DFT results

Task: estimate the LAK on r2SCAN geometries result for an In atom (bonded to 6 O; 3.07 Å from the defect) at an O vacancy holding one H (charge -1; as H on metal; the missing O was bonded to 2 In and 1 Ga; nearest metals Ga at 1.7 Å, In at 1.8 Å, In at 2.2 Å, Ga at 3.1 Å and Ga at 3.4 Å) in amorphous 3:2:1 indium-gallium-zinc oxide (remark: such values missed their lab check, which had only other elements; a learned potential made the glass; it may ionize in a larger cell; metals trap two of the electrons, and in HSE06 such forms are almost never as stable as charge +1).
Answer: ¹¹⁵In quadrupolar coupling constant C_Q -163 MHz

Task: estimate the r2SCAN meta-GGA result for an In atom (bonded to 6 O; 3.64 Å from the defect) at an O vacancy with one H 3.4 Å away (charge -1; as H on metal; the missing O was bonded to 3 In and 1 Ga; the metals nearest to the vacant site are In at 1.5 Å, In at 2.0 Å, Ga at 2.2 Å, In at 3.3 Å and Ga at 3.6 Å) in amorphous indium-gallium oxide (1:1 In:Ga) (remark: such values missed their lab check, which had only other elements; a learned potential made the glass; metals trap two of the electrons, and in HSE06 such forms are almost never as stable as charge +1).
Answer: ¹¹⁵In quadrupolar coupling constant C_Q -71 MHz and EFG asymmetry parameter η 0.70

Task: estimate the r2SCAN meta-GGA result for an In atom (bonded to 6 O; 3.98 Å from the defect) at an O vacancy holding one H (charge -1; as H on metal; the missing O was bonded to 4 In; nearest metals In at 2.1 Å, In at 2.2 Å, In at 2.3 Å, In at 2.4 Å and Ga at 2.7 Å) in amorphous indium-gallium oxide (2:1 In:Ga) (remark: such values missed their lab check, which had only other elements; a learned potential made the glass; it may ionize in a larger cell; metals trap two of the electrons, and in HSE06 such forms are almost never as stable as charge +1).
Answer: ¹¹⁵In quadrupolar coupling constant C_Q -187 MHz and EFG asymmetry parameter η 0.73

Task: estimate the r2SCAN meta-GGA result for an In atom (bonded to 5 O; to 6 O without the defect; 2.53 Å from the defect) at an O vacancy holding one H (charge +1; as H on metal; the missing O was bonded to 4 In; nearest metals In at 2.0 Å, In at 2.4 Å, In at 2.5 Å, In at 2.7 Å and Zn at 3.1 Å) in amorphous indium-zinc oxide (5:1 In:Zn) (remark: such values missed their lab check, which had only other elements; a learned potential made the glass).
Answer: ¹¹⁵In quadrupolar coupling constant C_Q 338 MHz and EFG asymmetry parameter η 0.45